Simulation summary

With harmonic transition-state theory on optB88-vdW//rev-vdW-DF2, we obtain for the loss of CO from adsorbed Ir(acac)(CO), giving Ir(acac)* and CO*, on Ir(100) (acac: acetylacetonate) (remark: the same calculation in rev-vdW-DF2 missed its lab check on barriers) a log10(kf/s⁻¹) at 200 °C of 9.7, a log10(kf/s⁻¹) at 300 °C of 10.2, a log10(kf/s⁻¹) at 400 °C of 10.6 and a 300 °C reverse rate constant per site at unit coverages, log10(k/s⁻¹) of 8.1.
Calculations on the reaction Ru(C2H5)Cp(CO)2* → Ru(C2H5)Cp(CO)* + CO* on Ru(0001) precovered with 5.0 O per nm² (1.59 nm² cell) with harmonic transition-state theory on rev-vdW-DF2 (remark: this method missed its lab check on clean surfaces' barriers; may be too fast, as any rise to the separated fragments isn't counted) yield a log10(kf/s⁻¹) at 200 °C of 12.1, a log10(kf/s⁻¹) at 300 °C of 12.3, a log10(kf/s⁻¹) at 400 °C of 12.4 and a log10 of the reactive sticking probability at 300 °C, assuming no blocking by the layer of 0.0.
With harmonic transition-state theory on r²SCAN+rVV10//rev-vdW-DF2, we obtain for the breakup of surface-bound Al(CH3)3 into adsorbed Al(CH3)2 and CH3 fragments on the (110) face of molybdenum already carrying 4.5 N(CH3)2 per square nanometer (1.12 nm² cell) (remark: the same calculation in rev-vdW-DF2 missed its lab check on clean surfaces' barriers; the layer rearranges into a higher form than its reference, and a lower one may exist; the barrier may be far too high, as the top wasn't joined to the reactant; no saddle, as the path falls straight to the products; may be too fast, as any rise to the separated fragments isn't counted) a log10(kf/s⁻¹) at 200 °C of -1.2, a log10(kf/s⁻¹) at 300 °C of 0.5, a log10(kf/s⁻¹) at 400 °C of 1.7 and a log10 of the reactive sticking probability at 300 °C, assuming no blocking by the layer of -11.8.
With harmonic transition-state theory on RPBE//rev-vdW-DF2, we obtain for the reaction Rh(C2H4)2(acac)* → Rh(C2H4)(acac)* + C2H4* on Rh(111) precovered with 10.2 H per nm² (1.57 nm² cell, acac: acetylacetonate) (remark: DFT didn't follow the whole path; may be too fast, as any rise to the separated fragments isn't counted; the reactant is unbound in this method, so this means little) a log10(kf/s⁻¹) at 200 °C of 10.8, a log10(kf/s⁻¹) at 300 °C of 11.5 and a log10(kf/s⁻¹) at 400 °C of 11.9.